DFT results

[PBEsol] face-centered cubic Rh, substitutional vanadium atom (remark: this method missed its lab check): ΔEf at a hydrostatic volume change ΔV/V0 = -1.5% = -27 meV, ΔEf at a hydrostatic volume change ΔV/V0 = +1.5% = 24 meV, ΔEf at -2% biaxial strain in the (111) plane = -62 meV, ΔEf at +2% biaxial strain in the (111) plane = 37 meV, strain-induced shift in formation energy, uniaxial stress along [100], ε = -1% = -8 meV, strain-induced shift in formation energy, uniaxial stress along [100], ε = +1% = 5 meV
[DD-PBE0 on HSE06 geometries] beta-Si₃N₄, nitrogen–silicon divacancy, charge 0, spin 1/2, on the N site with 3 Si at a mean 1.73 Å, about Cs symmetry, nucleus: N with 3 Si at 1.70 to 1.75 Å, 2.7 Å from the atom with the most spin, mean of 2 alike: isotropic part of the nitrogen-14 hyperfine tensor = 6.56 MHz, ¹⁴N anisotropic hyperfine constant b (A∥ = a + 2b) = 2.64 MHz, ¹⁴N NQCC = -2.24 MHz, atomic spin population (Voronoi partitioning) = 0.045 electrons